{"compound": "Na1 P15", "space_group": "P-1, No. 2", "system": "S(P) center, site 2i at 0.11 0.91 0.35, in the growth that favours it most", "method": "r2SCAN+rVV10 with HSE06 band edges", "formation energy with Fermi level in mid gap [eV]": 0.66}
{"compound": "As4 Si2 Sr3", "space_group": "C2/c, No. 15", "system": "neutral V(Si) center, Si-rich", "method": "r2SCAN+rVV10", "defect formation energy [eV]": 2.42}
{"compound": "olivine-type NaHoGeO4", "system": "(010)-oriented surface, top layer half a plane of Na, then O, from the bulk band edges", "method": "HSE06", "remark": "4f levels left out", "ionization potential [eV]": 7.33}
{"compound": "tetragonal dimolybdenum boride", "space_group": "I4/mcm, No. 140", "system": "(101)-oriented surface, top layer Mo, then B", "method": "r²SCAN", "work function [eV]": 4.02}
{"compound": "η2-CuAl", "space_group": "C2/m, No. 12", "system": "isolated Si solute atom", "method": "r²SCAN", "remark": "it replaces Al", "heat of solution at saturation [eV]": 0.45, "change of volume [Å³ per solute atom]": -2.3}
{"compound": "Ag1 Cd2 Ga1 Se4", "space_group": "I-42m, No. 121", "system": "Si(Ga) center, in the growth that favours it most", "method": "r2SCAN+rVV10 with HSE06 band edges", "formation energy with Fermi level at valence band top (charge +1) [eV]": -0.41, "formation energy with Fermi level at valence band top (charge 0) [eV]": 1.02}
{"compound": "Cl6 Cs2 Ta1", "space_group": "Fm-3m, No. 225", "system": "(110)-oriented surface, top layer 2 Cl, then Cs2TaCl2", "method": "r2SCAN+rVV10", "outer atoms move out from slab middle (Cl) [Å]": 0.03}
{"compound": "Cs2KVF6", "space_group": "R-3m", "system": "(11-20) surface, ending in 2 F over Cs2KVF2", "method": "r2SCAN+U", "outer atoms move out from slab middle (F) [Å]": -0.22}
{"compound": "KH", "space_group": "Fm-3m", "system": "(100) surface, ending in KH over KH", "method": "r²SCAN", "tensile surface stress averaged over directions [N/m]": 0.3}
{"compound": "filled beta-Mn-type Mo3Pd2N", "system": "(111)-oriented surface, top layer Mo3N, then Pd and, on the other side, top layer Pd, then 3 Pd", "method": "r²SCAN", "mean surface energy [J/m²]": 2.56, "mean tensile surface stress averaged over directions [N/m]": 2.1}
{"compound": "Al4Cr2O9", "space_group": "P-3c1", "system": "(01-11) surface, ending in half a plane of O over Al, half a plane of O and O", "method": "r2SCAN+U", "moment within spheres of topmost atoms (Cr) [μB]": 2.33}
{"compound": "N2 Sr1 Zn2", "space_group": "P-3m1, No. 164", "system": "(10-10)-oriented surface, top layer half a plane of Sr, then ZnN, from the bulk band edges", "method": "HSE06", "remark": "The ionisation energy lies outside the usual range, so it may be wrong", "ionization potential [eV]": 1.86}
{"compound": "Ba1 Mn1 O7 P2", "space_group": "P-1, No. 2", "system": "(01-1)-oriented surface, top layer O, then O and Ba", "method": "r2SCAN+U", "outer atoms move out from slab middle (O) [Å]": -0.38}
{"compound": "BN", "system": "Ni migration by the interstitial mechanism, zinc-blende, charge 0", "method": "HSE06", "remark": "this method missed its lab check", "migration barrier (in all three dimensions) [eV]": 1.21}
{"compound": "fergusonite lutetium tantalate", "space_group": "C2/c, No. 15", "system": "F(O) center, site 8f at 0.16 0.29 0.66", "method": "r2SCAN with HSE06 band edges", "transition level above valence band (+1/0) [eV]": 4.39, "transition level below conduction band (+1/0) [eV]": 1.33}
{"compound": "Bi1 In1 Se3", "space_group": "R3m, No. 160", "system": "V(Se) center, site 3a at 0 0 0.82, in the growth that favours it most", "method": "r2SCAN+rVV10 with HSE06 band edges", "remark": "further charges may be stable", "formation energy with Fermi level in mid gap [eV]": 1.08}
{"compound": "Ca1 Ge1 Mg1", "space_group": "Pnma, No. 62", "system": "H(i) center, in the growth that favours it most", "method": "r2SCAN with HSE06 band edges", "formation energy with Fermi level in mid gap [eV]": 0.73}
{"compound": "I1 La1 O9 V2", "space_group": "Pbcm, No. 57", "system": "v(O) center, site 4d at 0.48 1.0 0.25", "method": "r2SCAN with HSE06 band edges", "zero phonon line (electron capture at charge +1) [eV]": 1.98, "relaxation energy (electron capture at charge +1) [eV]": 0.76, "mean phonon energy (electron capture at charge +1) [meV]": 60, "lower bound on the Huang Rhys factor (electron capture at charge +1)": 12.6, "classical barrier to nonradiative capture (electron capture at charge +1) [eV]": 0.49, "emission peak if radiative (electron capture at charge +1) [eV]": 1.22}
{"compound": "Cu2AlBS4", "space_group": "I-4", "system": "(101) surface, ending in S over B, S and Al, from the bulk band edges", "method": "r²SCAN", "ionization potential [eV]": 5.73}
{"compound": "manganese mononitride", "space_group": "Pmmn, No. 59", "system": "(101)-oriented surface, top layer 3 Mn, then 2 N", "method": "r²SCAN", "tensile surface stress averaged over directions [N/m]": -0.3}
{"compound": "L12 VPd3", "system": "(110)-oriented surface, top layer half a plane of VPd, then 2 Pd", "method": "r²SCAN", "work function [eV]": 4.48}
{"compound": "chromium titanium aluminum carbide", "space_group": "P63/mmc, No. 194", "method": "r²SCAN", "nearest neighbours (Cr–C) [Å]": 1.99, "nearest neighbours (Ti–C) [Å]": 2.15, "nearest neighbours (Cr–Al) [Å]": 2.71}
{"compound": "La1 Ni4 Y2 Zn2", "space_group": "C2/m, No. 12", "system": "(001)-oriented surface, top layer Y, then Ni", "method": "r²SCAN", "work function [eV]": 2.75}
{"compound": "B2 Hf1 O6 Sr1", "space_group": "R-3, No. 148", "system": "(01-12)-oriented surface, top layer O, then B, O, O and SrHf", "method": "r²SCAN", "outer atoms move out from slab middle (O) [Å]": -1.87}